Relaxed structures from a DFT study of Zn on Al's site at the 1/2⟨110⟩ 60° dislocation in Al (Fm-3m)

They can include metastable forms and reference structures, such as a clean host or a free molecule. Learned potentials proposed many of the starting structures, and made any amorphous part.

The defect in the dipole's cell (Al629Zn), relaxed in PBEsol with the first 426 atoms held:
630
Lattice="43.3893 0 -0.7098 1.2841 27.7781 0.7352 0 0 8.5178" pbc="T T T"
Al 42.283 10.453 -0.291
Al 39.009 12.646 -0.262
Al 24.313 5.518 -0.17
Al 40.767 8.048 -0.192
Al 37.442 10.248 -0.186
Al 34.174 12.468 -0.155
Al 36.067 0.99 -0.058
Al 32.639 3.179 -0.118
Al 37.671 3.33 -0.068
Al 29.294 5.449 -0.14
Al 34.268 5.519 -0.109
Al 39.254 5.678 -0.104
Al 26.018 7.792 -0.125
Al 30.944 7.769 -0.119
Al 21.109 7.94 -0.125
Al 35.867 7.873 -0.133
Al 27.684 10.086 -0.096
Al 32.569 10.109 -0.125
Al 22.811 10.21 -0.08
Al 41.154 1.187 -0.003
Al 42.734 3.523 -0.03
Al 2.209 8.272 0.344
Al 3.698 10.674 0.251
Al 0.896 5.864 0.652
Al 2.873 1.386 0.794
Al 4.491 3.717 0.83
Al 39.265 24.295 0.781
Al 44.328 24.488 0.819
Al 40.845 26.63 0.753
Al 41.233 19.77 0.943
Al 42.745 22.14 0.854
Al 8.019 1.49 0.991
Al 42.991 15.171 1.014
Al 39.718 17.365 1.043
Al 13.153 1.408 1.09
Al 9.747 3.768 1.118
Al 6.125 5.994 1.135
Al 41.42 12.756 1.096
Al 38.171 14.949 1.142
Al 14.944 3.61 1.175
Al 21.814 5.596 1.242
Al 43.195 8.152 1.166
Al 39.868 10.345 1.187
Al 36.594 12.546 1.214
Al 35.153 3.246 1.332
Al 26.805 5.466 1.262
Al 31.78 5.468 1.298
Al 36.758 5.592 1.316
Al 16.768 5.804 1.251
Al 41.759 5.77 1.322
Al 11.492 6.012 1.274
Al 28.48 7.762 1.299
Al 33.406 7.808 1.298
Al 23.559 7.853 1.292
Al 18.676 8.045 1.302
Al 38.322 7.954 1.264
Al 13.914 8.303 1.338
Al 25.244 10.131 1.331
Al 30.127 10.079 1.312
Al 35.008 10.167 1.269
Al 38.609 1.086 1.392
Al 40.196 3.424 1.367
Al 9.278 8.399 1.398
Al 20.391 10.314 1.353
Al 15.6 10.571 1.396
Al 17.28 12.84 1.433
Al 10.841 10.766 1.463
Al 12.485 13.056 1.479
Al 14.131 15.335 1.505
Al 9.285 15.421 1.545
Al 15.8 17.611 1.541
Al 2.543 26.828 1.519
Al 4.59 8.361 1.597
Al 6.091 10.733 1.584
Al 7.673 13.087 1.55
Al 4.438 15.35 1.617
Al 1.169 17.57 1.647
Al 6.042 17.709 1.586
Al 10.927 17.733 1.557
Al 2.744 19.945 1.594
Al 12.593 20.028 1.586
Al 7.667 20.05 1.58
Al 4.342 22.299 1.57
Al 14.298 22.302 1.631
Al 9.317 22.37 1.6
Al 5.97 24.639 1.578
Al 7.621 26.969 1.622
Al 2.851 12.971 1.67
Al 16.026 24.549 1.694
Al 10.992 24.67 1.651
Al 12.698 26.944 1.728
Al 1.298 10.569 1.763
Al 1.9 3.621 2.147
Al 38.295 26.529 2.14
Al 0.314 1.288 2.159
Al 3.465 5.945 2.217
Al 41.802 24.394 2.223
Al 43.389 26.731 2.198
Al 5.437 1.463 2.298
Al 43.678 19.864 2.326
Al 40.24 22.048 2.268
Al 7.12 3.751 2.441
Al 43.83 12.869 2.449
Al 42.132 17.473 2.403
Al 38.805 19.665 2.425
Al 15.714 1.298 2.523
Al 10.59 1.477 2.476
Al 42.283 10.453 2.548
Al 40.58 15.061 2.495
Al 17.508 3.488 2.596
Al 12.357 3.721 2.583
Al 40.767 8.048 2.648
Al 39.009 12.646 2.577
Al 32.639 3.179 2.722
Al 29.294 5.449 2.7
Al 24.312 5.518 2.669
Al 34.268 5.519 2.73
Al 19.304 5.694 2.663
Al 39.254 5.678 2.736
Al 14.176 5.92 2.684
Al 8.78 6.023 2.666
Al 26.018 7.792 2.714
Al 30.943 7.769 2.72
Al 21.109 7.94 2.714
Al 35.867 7.873 2.706
Al 16.274 8.166 2.736
Al 27.684 10.086 2.743
Al 32.569 10.109 2.714
Al 37.442 10.248 2.653
Al 34.174 12.468 2.684
Al 36.067 0.99 2.781
Al 41.154 1.187 2.837
Al 37.671 3.33 2.771
Al 42.734 3.523 2.809
Al 11.592 8.408 2.785
Al 22.811 10.21 2.76
Al 17.988 10.436 2.791
Al 13.221 10.698 2.846
Al 19.672 12.708 2.832
Al 6.946 8.365 2.88
Al 8.466 10.761 2.934
Al 14.886 12.964 2.875
Al 10.078 13.096 2.929
Al 16.541 15.235 2.907
Al 11.711 15.399 2.942
Al 5.264 13.044 3.023
Al 6.861 15.402 2.995
Al 3.602 17.651 3.031
Al 8.484 17.739 2.988
Al 13.367 17.689 2.969
Al 5.204 20.01 3.003
Al 15.051 19.967 3.008
Al 10.131 20.057 3.002
Al 1.852 22.226 2.984
Al 6.83 22.35 3.002
Al 11.806 22.353 3.037
Al 3.457 24.572 2.968
Al 8.481 24.676 3.034
Al 5.082 26.911 2.983
Al 3.698 10.674 3.091
Al 2.017 15.271 3.087
Al 13.506 24.626 3.097
Al 10.161 26.978 3.105
Al 2.209 8.272 3.184
Al 15.237 26.868 3.173
Al 0.896 5.864 3.491
Al 2.873 1.386 3.633
Al 39.265 24.295 3.62
Al 40.845 26.63 3.592
Al 4.491 3.717 3.669
Al 42.745 22.14 3.694
Al 44.328 24.488 3.658
Al 8.019 1.49 3.83
Al 41.233 19.77 3.782
Al 13.153 1.408 3.929
Al 41.42 12.756 3.935
Al 42.991 15.171 3.853
Al 39.718 17.365 3.882
Al 14.944 3.61 4.014
Al 9.747 3.768 3.958
Al 6.125 5.994 3.974
Al 43.195 8.152 4.005
Al 39.868 10.345 4.027
Al 38.171 14.949 3.981
Al 26.805 5.466 4.102
Al 31.78 5.468 4.137
Al 21.814 5.596 4.082
Al 16.768 5.804 4.09
Al 11.492 6.012 4.114
Al 28.48 7.762 4.138
Al 33.406 7.808 4.137
Al 23.559 7.853 4.131
Al 18.676 8.045 4.142
Al 38.322 7.954 4.104
Al 35.008 10.167 4.108
Al 36.594 12.546 4.053
Al 38.609 1.086 4.231
Al 35.153 3.246 4.171
Al 40.196 3.424 4.206
Al 36.758 5.592 4.155
Al 41.759 5.77 4.161
Al 13.914 8.303 4.177
Al 9.278 8.399 4.238
Al 25.244 10.131 4.17
Al 30.127 10.079 4.152
Al 20.391 10.314 4.192
Al 15.6 10.571 4.235
Al 10.841 10.766 4.302
Al 17.28 12.84 4.272
Al 12.485 13.056 4.318
Al 14.131 15.335 4.344
Al 4.59 8.361 4.436
Al 6.091 10.733 4.423
Al 7.673 13.087 4.389
Al 9.285 15.421 4.384
Al 15.8 17.611 4.38
Al 6.042 17.709 4.425
Al 10.927 17.733 4.397
Al 2.744 19.945 4.433
Al 12.593 20.028 4.425
Al 7.667 20.05 4.419
Al 4.342 22.299 4.409
Al 9.317 22.37 4.44
Al 5.97 24.639 4.417
Al 2.543 26.828 4.358
Al 2.851 12.971 4.509
Al 4.438 15.35 4.456
Al 1.169 17.57 4.487
Al 14.298 22.302 4.47
Al 16.026 24.549 4.533
Al 10.992 24.67 4.49
Al 7.621 26.969 4.461
Al 1.298 10.569 4.602
Al 12.698 26.944 4.567
Al 0.314 1.288 4.998
Al 1.9 3.621 4.986
Al 38.295 26.529 4.98
Al 43.389 26.731 5.037
Al 5.437 1.463 5.137
Al 3.465 5.945 5.056
Al 40.24 22.048 5.107
Al 41.802 24.394 5.062
Al 42.132 17.473 5.243
Al 43.678 19.864 5.165
Al 10.59 1.477 5.316
Al 7.12 3.751 5.281
Al 43.83 12.869 5.289
Al 40.58 15.061 5.334
Al 38.805 19.665 5.265
Al 15.714 1.298 5.362
Al 17.508 3.488 5.436
Al 12.357 3.721 5.422
Al 42.283 10.453 5.387
Al 39.009 12.646 5.417
Al 29.294 5.449 5.539
Al 24.312 5.518 5.508
Al 19.304 5.694 5.502
Al 14.176 5.92 5.523
Al 8.78 6.023 5.506
Al 35.867 7.873 5.545
Al 40.767 8.048 5.487
Al 37.442 10.248 5.493
Al 34.174 12.468 5.523
Al 36.067 0.99 5.62
Al 32.639 3.179 5.561
Al 37.671 3.33 5.61
Al 42.734 3.523 5.648
Al 34.268 5.519 5.57
Al 39.254 5.678 5.575
Al 26.018 7.792 5.553
Al 30.944 7.769 5.56
Al 21.109 7.94 5.553
Al 16.274 8.166 5.576
Al 11.592 8.408 5.624
Al 27.684 10.086 5.582
Al 32.569 10.109 5.554
Al 22.811 10.21 5.599
Al 17.988 10.436 5.63
Al 41.154 1.187 5.676
Al 6.946 8.365 5.72
Al 13.221 10.698 5.685
Al 19.672 12.708 5.671
Al 14.886 12.964 5.714
Al 16.541 15.235 5.746
Al 8.466 10.761 5.773
Al 10.078 13.096 5.768
Al 6.861 15.402 5.835
Al 11.711 15.399 5.781
Al 8.484 17.739 5.827
Al 13.367 17.689 5.809
Al 5.204 20.01 5.842
Al 15.051 19.967 5.847
Al 10.131 20.057 5.841
Al 1.852 22.226 5.823
Al 6.83 22.35 5.841
Al 3.457 24.572 5.807
Al 5.082 26.911 5.823
Al 3.698 10.674 5.93
Al 5.264 13.044 5.863
Al 2.017 15.271 5.926
Al 3.602 17.651 5.871
Al 11.806 22.353 5.877
Al 13.506 24.626 5.936
Al 8.481 24.676 5.873
Al 10.161 26.978 5.945
Al 2.209 8.272 6.023
Al 15.237 26.868 6.012
Al 0.896 5.864 6.33
Al 40.845 26.63 6.432
Al 2.873 1.386 6.472
Al 4.491 3.717 6.508
Al 42.745 22.14 6.533
Al 39.265 24.295 6.459
Al 44.328 24.488 6.497
Al 41.233 19.77 6.622
Al 8.019 1.49 6.669
Al 42.991 15.171 6.692
Al 39.718 17.365 6.722
Al 13.153 1.408 6.769
Al 9.747 3.768 6.797
Al 6.125 5.994 6.814
Al 43.195 8.152 6.845
Al 41.42 12.756 6.775
Al 38.171 14.949 6.82
Al 14.944 3.61 6.853
Al 26.805 5.466 6.941
Al 21.814 5.596 6.921
Al 16.768 5.804 6.929
Al 38.322 7.954 6.943
Al 35.008 10.167 6.948
Al 39.868 10.345 6.866
Al 36.594 12.546 6.893
Al 35.153 3.246 7.01
Al 40.196 3.424 7.046
Al 31.78 5.468 6.976
Al 36.758 5.592 6.995
Al 41.759 5.77 7
Al 11.493 6.012 6.953
Al 28.48 7.762 6.977
Al 33.406 7.808 6.976
Al 23.559 7.853 6.971
Al 18.676 8.045 6.981
Al 13.914 8.303 7.016
Al 25.244 10.131 7.01
Al 30.127 10.079 6.991
Al 20.391 10.314 7.032
Al 38.609 1.086 7.071
Al 9.278 8.399 7.077
Al 15.6 10.571 7.074
Al 10.841 10.766 7.142
Al 17.28 12.84 7.112
Al 7.673 13.087 7.228
Al 12.485 13.056 7.157
Al 14.131 15.335 7.183
Al 9.285 15.421 7.223
Al 15.8 17.611 7.219
Al 10.927 17.733 7.236
Al 4.342 22.299 7.248
Al 2.543 26.828 7.197
Al 4.59 8.361 7.275
Al 6.091 10.733 7.262
Al 2.851 12.971 7.348
Al 4.438 15.35 7.295
Al 1.169 17.57 7.326
Al 6.042 17.709 7.265
Al 2.744 19.945 7.273
Al 12.593 20.028 7.264
Al 7.667 20.05 7.258
Al 14.298 22.302 7.31
Al 9.317 22.37 7.279
Al 5.97 24.639 7.256
Al 10.992 24.67 7.33
Al 7.621 26.969 7.301
Al 1.298 10.569 7.442
Al 16.026 24.549 7.372
Al 12.698 26.944 7.406
Al 0.314 1.288 7.838
Al 1.9 3.621 7.826
Al 38.295 26.529 7.819
Al 3.465 5.945 7.895
Al 40.24 22.048 7.947
Al 41.802 24.394 7.901
Al 43.389 26.731 7.876
Al 5.437 1.463 7.977
Al 43.678 19.864 8.005
Al 7.12 3.751 8.12
Al 43.83 12.869 8.128
Al 42.132 17.473 8.082
Al 38.805 19.665 8.104
Al 15.714 1.298 8.202
Al 10.59 1.477 8.155
Al 40.58 15.061 8.174
Al 17.508 3.488 8.275
Al 12.357 3.721 8.262
Al 19.304 5.694 8.341
Al 8.78 6.023 8.345
Al 14.176 5.92 8.362
Al 16.274 8.166 8.415
Al 11.592 8.408 8.464
Al 17.988 10.436 8.47
Al 13.221 10.698 8.524
Al 19.672 12.708 8.511
Al 6.946 8.365 8.559
Al 8.466 10.761 8.613
Al 14.886 12.964 8.553
Al 10.078 13.096 8.607
Al 16.541 15.235 8.586
Al 11.711 15.399 8.621
Al 13.367 17.689 8.648
Al 3.457 24.572 8.647
Al 5.264 13.044 8.702
Al 6.861 15.402 8.674
Al 3.602 17.651 8.71
Al 8.484 17.739 8.667
Al 5.204 20.01 8.681
Al 15.051 19.967 8.687
Al 10.131 20.057 8.68
Al 1.852 22.226 8.663
Al 6.83 22.35 8.681
Al 11.806 22.353 8.716
Al 8.481 24.676 8.713
Al 5.082 26.911 8.662
Al 2.017 15.271 8.766
Al 13.506 24.626 8.776
Al 10.161 26.978 8.784
Al 15.237 26.868 8.852
Al 25.913 0.873 -0.266
Al 20.826 1.058 -0.304
Al 30.986 0.846 -0.162
Al 27.618 3.149 -0.19
Al 22.584 3.272 -0.233
Al 29.325 12.399 -0.084
Al 30.939 14.731 -0.088
Al 24.481 12.487 -0.044
Al 26.128 14.767 -0.018
Al 29.351 19.406 0.061
Zn 27.066 21.846 0.2
Al 32.497 21.822 0.325
Al 28.846 24.025 0.339
Al 23.664 24.208 0.288
Al 25.458 26.409 0.372
Al 30.584 26.319 0.468
Al 34.125 24.102 0.631
Al 35.738 26.433 0.666
Al 37.714 21.954 0.809
Al 23.373 0.952 1.128
Al 18.273 1.177 1.109
Al 36.404 19.544 1.118
Al 28.447 0.839 1.194
Al 25.105 3.193 1.203
Al 20.052 3.373 1.179
Al 34.916 17.142 1.211
Al 33.527 0.907 1.316
Al 30.128 3.142 1.266
Al 31.75 12.416 1.306
Al 33.348 14.773 1.278
Al 26.901 12.421 1.358
Al 22.072 12.586 1.394
Al 28.532 14.727 1.372
Al 23.728 14.861 1.427
Al 30.149 17.054 1.368
Al 31.675 19.448 1.42
Al 18.94 15.112 1.469
Al 25.396 17.133 1.455
Al 20.624 17.383 1.51
Al 27.023 19.47 1.497
Al 22.33 19.653 1.567
Al 17.501 19.881 1.587
Al 29.843 21.787 1.626
Al 24.42 21.895 1.618
Al 19.304 22.127 1.639
Al 26.243 24.099 1.721
Al 21.1 24.334 1.705
Al 28.018 26.335 1.821
Al 22.894 26.522 1.778
Al 17.783 26.763 1.766
Al 31.496 24.066 1.857
Al 33.173 26.355 2.001
Al 35.147 21.872 2.083
Al 36.71 24.197 2.153
Al 20.826 1.058 2.535
Al 37.315 17.247 2.538
Al 25.913 0.873 2.572
Al 27.618 3.149 2.649
Al 22.585 3.271 2.607
Al 35.761 14.847 2.631
Al 30.989 0.848 2.677
Al 32.523 17.083 2.718
Al 34.025 19.455 2.706
Al 29.325 12.4 2.756
Al 24.481 12.488 2.796
Al 30.938 14.731 2.752
Al 26.129 14.77 2.821
Al 27.769 17.072 2.832
Al 21.333 14.981 2.868
Al 23.014 17.252 2.905
Al 18.22 17.506 2.948
Al 29.333 19.423 2.897
Al 24.701 19.519 2.962
Al 19.933 19.776 3
Al 27.118 21.824 3.021
Al 21.839 22.018 3.052
Al 16.795 22.225 3.058
Al 23.663 24.21 3.128
Al 18.556 24.448 3.122
Al 32.487 21.822 3.164
Al 28.866 24.048 3.176
Al 25.455 26.412 3.213
Al 20.336 26.644 3.192
Al 30.591 26.326 3.306
Al 34.119 24.099 3.47
Al 35.737 26.432 3.506
Al 37.714 21.954 3.648
Al 18.272 1.177 3.949
Al 28.448 0.839 4.033
Al 23.374 0.951 3.968
Al 25.105 3.192 4.042
Al 20.053 3.373 4.019
Al 34.915 17.142 4.05
Al 36.405 19.545 3.957
Al 30.129 3.142 4.105
Al 31.75 12.416 4.145
Al 33.348 14.773 4.117
Al 33.527 0.906 4.156
Al 26.901 12.423 4.198
Al 22.071 12.586 4.233
Al 28.532 14.731 4.211
Al 30.145 17.06 4.205
Al 23.728 14.86 4.265
Al 18.94 15.113 4.308
Al 25.395 17.13 4.295
Al 20.624 17.384 4.349
Al 31.664 19.452 4.259
Al 27.023 19.432 4.356
Al 22.339 19.656 4.404
Al 17.5 19.881 4.426
Al 29.825 21.794 4.47
Al 24.439 21.901 4.458
Al 19.303 22.127 4.478
Al 21.1 24.334 4.545
Al 26.253 24.1 4.563
Al 22.894 26.523 4.619
Al 17.783 26.763 4.606
Al 31.489 24.063 4.696
Al 28.02 26.339 4.662
Al 33.172 26.353 4.841
Al 35.146 21.873 4.922
Al 36.71 24.197 4.992
Al 25.913 0.872 5.413
Al 20.826 1.058 5.375
Al 22.584 3.271 5.446
Al 37.314 17.248 5.378
Al 30.988 0.848 5.517
Al 27.618 3.148 5.488
Al 35.761 14.846 5.471
Al 34.023 19.456 5.543
Al 29.325 12.4 5.595
Al 24.482 12.487 5.635
Al 30.938 14.732 5.59
Al 32.522 17.084 5.556
Al 26.129 14.769 5.661
Al 21.333 14.982 5.706
Al 27.771 17.066 5.679
Al 23.014 17.252 5.744
Al 29.332 19.424 5.747
Al 18.22 17.506 5.787
Al 24.702 19.521 5.806
Al 19.932 19.776 5.837
Al 27.121 21.823 5.883
Al 21.839 22.018 5.889
Al 16.795 22.225 5.897
Al 32.484 21.823 6.004
Al 28.869 24.05 6.018
Al 23.666 24.209 5.969
Al 18.556 24.448 5.961
Al 20.337 26.644 6.032
Al 30.59 26.325 6.147
Al 25.459 26.409 6.054
Al 34.119 24.099 6.31
Al 35.736 26.431 6.345
Al 37.715 21.953 6.487
Al 23.374 0.952 6.807
Al 18.273 1.177 6.788
Al 36.404 19.545 6.796
Al 28.447 0.838 6.873
Al 30.129 3.142 6.944
Al 25.105 3.193 6.882
Al 20.053 3.373 6.858
Al 34.916 17.142 6.889
Al 33.527 0.906 6.995
Al 26.901 12.421 7.037
Al 31.75 12.416 6.984
Al 33.348 14.773 6.956
Al 30.148 17.056 7.045
Al 22.071 12.586 7.072
Al 28.533 14.727 7.051
Al 23.728 14.86 7.104
Al 18.94 15.112 7.147
Al 25.396 17.13 7.134
Al 31.674 19.448 7.095
Al 20.623 17.383 7.187
Al 27.021 19.453 7.216
Al 22.33 19.652 7.241
Al 17.5 19.881 7.265
Al 29.83 21.789 7.316
Al 24.419 21.893 7.298
Al 19.303 22.127 7.317
Al 26.255 24.086 7.407
Al 21.101 24.334 7.384
Al 17.783 26.763 7.445
Al 31.49 24.063 7.538
Al 28.019 26.332 7.504
Al 22.895 26.522 7.457
Al 33.171 26.353 7.681
Al 35.149 21.872 7.761
Al 36.71 24.197 7.831
Al 37.314 17.247 8.217
Al 35.761 14.846 8.31
Al 32.524 17.082 8.396
Al 34.027 19.453 8.382
Al 21.333 14.98 8.546
Al 27.77 17.066 8.517
Al 23.011 17.247 8.583
Al 18.22 17.506 8.626
Al 24.682 19.507 8.643
Al 19.93 19.774 8.677
Al 21.833 22.016 8.73
Al 16.796 22.225 8.737
Al 18.556 24.448 8.8
Al 20.337 26.644 8.871
